First-principles data

Compound & System & Method & Remark & Core-level Ti 2p3/2 binding-energy shift (relative to the substrate's own line) [eV] \\
\hline
bare TiN(100) & surface Ti atom (bonded to 5 N, and to Cl and Ti of the adsorbate; level with the adsorbate-free surface's top heavy atom) beside the adsorbed product of the step TiCl4 → TiCl3* + Cl*, coverage 0.86 per nm² & PBEsol ΔSCF on r²SCAN+rVV10 geometries & its lab check passed, but had no case like this; not fully relaxed in its magnetic state; the product may have lower forms & -0.08 \\